[DFT (r2SCAN)] Ga9Ge2SiBiAs5(100) (Cm): surface energy = 0.5 J/m²